Calculated properties

Compound, Symmetry, Theory, E_form [eV per atom]
Cu4Ni5Ru, P4/mmm, SOGGA, 0.1
Pb4CaSe5, I4/m, r2SCAN, -1.0
C14 Co3Mo2Si, -, r2SCAN, -0.2
PdNi6In3Sn2, P-3m1, PBEsol, -0.2